According to r2SCAN, NiGe in Pnma (on the lattice of PdGe) has a mean distance to the nearest neighbour of 2.435 Å and a mean distance from the Ni site to its 10 nearest neighbours of 2.749 Å.
According to PBEsol, ordered Hf0.5Zr0.5Se2 in Cmmm (lattice fixed to that of HfTiSe4) has a mean distance to the nearest neighbour of 2.561 Å and a mean distance from the Zr site to its 6 nearest neighbours of 2.589 Å.
According to PBE, In4O4SeTe in C2/m (lattice fixed to that of Bi4O4SeTe) has a mean distance to the nearest neighbour of 2.482 Å and a mean distance from the In site to its 4 nearest neighbours of 2.245 Å.
At the PBEsol level, ordered Ga2.5Al0.5NP2 in Cm (uniaxially strained by -3% along [010], zero transverse strain) shows a mean distance to the nearest neighbour of 2.111 Å, a shortest distance from N to its first shell of neighbours of 1.963 Å and a longest distance from N to its first shell of neighbours of 2.044 Å.
At the PBEsol level, Rb2AgSbO4 in P21/m (on the lattice of Rb2AgAsO4) shows a mean distance to the nearest neighbour of 2.143 Å and a mean distance from the Sb site to its 4 nearest neighbours of 1.897 Å.
According to PBEsol, MoTaC2 in Pmm2 (lattice fixed to that of WMoC2) has a mean distance to the nearest neighbour of 2.171 Å and a mean distance from the Ta site to its 6 nearest neighbours of 2.208 Å.
According to PBE, Y2GeSiO7 in Cm (+1% (010) biaxial strain, out-of-plane dimension fixed) has a mean distance to the nearest neighbour of 1.803 Å, a shortest distance from Ge to its first shell of neighbours of 1.762 Å and a longest distance from Ge to its first shell of neighbours of 1.774 Å.
At the PBE level, ordered Cs0.25K0.75Cl in R-3m (uniaxially strained by -2.4% along [11-20], zero transverse strain) shows a mean distance to the nearest neighbour of 3.209 Å, a shortest distance from Cl to its first shell of neighbours of 3.176 Å and a longest distance from Cl to its first shell of neighbours of 3.457 Å.